DFT results

| formula | case | method | remark | result |
|---|---|---|---|---|
| bromellite (beryllium oxide) | V_{O}, net magnetization 1 μB (q = +1), 0 μB (q = 0) | DD-r²SCAN | - | charge-state transition level (1+/0) referenced to the VBM 5.45 eV; charge-state transition level (1+/0) under the CBM 6.27 eV |
| intermediate complex in the ligand exchange SnCl₂ + AlH(CH₃)₂ → SnHCl + Al(CH₃)₂Cl in the gas phase | in the singlet state, with the new bonds and those yet to be cleaved | ωB97X-D3(BJ) | - | r(Sn–Cl) of the scissile bond 2.59 Å; Sn-Cl MBO (bond broken on reaction) 0.51; r(Al–H) of the scissile bond 1.76 Å; Al-H MBO (bond broken on reaction) 0.43; Sn–H distance (bond formed in the reaction) 1.94 Å; Mayer bond order of the Sn–H bond formed in the reaction 0.49 |
| SiO₂/4H-SiC(11-20) | O atom (bonded to 2 Si at 1.58 to 1.59 Å with an angle of 161°; 4.7 Å from the defect's centre; 4.9 Å into the amorphous SiO2 from the interface) at an O vacancy (charge 0; 2.0 Å into the amorphous SiO2 from the interface) in a stack | HSE06 ΔSCF | atoms' shifts narrowly missed their lab check; one small model of the interface | O 1s binding energy shift with respect to the same atom without the defect 0.02 eV |
| bare monoclinic HfO2(001) | C atom (bonded to 3 H and C; one of 2 alike) of intact adsorbed iPrOH, coverage 0.95 per nm² | PBEsol ΔSCF on r²SCAN+rVV10 geometries | its lab check passed, but had no case like this; the surface is metastable, as it has a lower form; at best metastable, as a reacted form is lower; a bond of the surface opens | C 1s BE (vs. E_vac of the adsorbate-free surface, one-point calibration to experiment) 290.62 eV |
| the gas-phase protolysis Zn(C2H5)(OH) + H2O → Zn(OH)2 + C2H6 | - | ωB97M-V//ωB97X-D3(BJ) | - | ΔrH(298 K) -50.7 kJ mol⁻¹; Gibbs free energy of reaction at 100 °C and 1 bar -46.8 kJ mol⁻¹; Gibbs free energy of reaction at 200 °C and 1 bar -46.0 kJ mol⁻¹; Gibbs free energy of reaction at 300 °C and 1 bar -45.2 kJ mol⁻¹; Gibbs free energy of reaction at 400 °C and 1 bar -44.4 kJ mol⁻¹ |
| monoclinic zirconium dioxide | Pd_{Zr}, net magnetization 0 μB (q = -2), 1 μB (q = -3) | HISS | such values missed their lab check | vertical photoionization energy for electron emission from charge state -3 2.86 eV |
| (101)-oriented alpha-cristobalite SiO₂ with 4.9 Q3 Si-OH surface sites per nm² | band of the skeletal bend at C bonded to O and Ru (mixed with the skeletal bend at Ru bonded to seven C and O; skeletal bend at CH bonded to two C and Ru; the highest in wavenumber of 3 such; 2 modes per cell) at the reacting site before the step O-Ru(C5H5)(CO)2* + H2O → O-Ru(OH)(CO)2* + CpH (earlier: RuCpEt(CO)2 binds at O-H and loses Et as C2H6), cell area 1.6 nm² | DFT (PBEsol) | not checked against measurements | IIR per cell (E ⊥ surface) 19 km/mol |
| germanium (Ge) | (S_{Ge} + Sn_{Ge}) complex, energetically preferred configuration in each charge state | HSE06 hybrid DFT | - | thermodynamic transition level ε(+2/+1) relative to the valence band maximum at a hydrostatic volumetric strain of -1.5% 0.277 eV; thermodynamic transition level ε(+2/+1) relative to the valence band maximum at a hydrostatic volumetric strain of +1.5% 0.259 eV; ε(+2/+1) − E_VBM at -2% (001) biaxial strain, lowest-energy orientation 0.162 eV; ε(+2/+1) − E_VBM at +2% (001) biaxial strain, lowest-energy orientation 0.062 eV; Fermi level above EV at which the stable charge state changes between +2 and +1, for the lowest-energy defect orientation at -1% strain under uniaxial stress along [110] 0.191 eV; Fermi level above EV at which the stable charge state changes between +2 and +1, for the lowest-energy defect orientation at +1% strain under uniaxial stress along [110] 0.204 eV |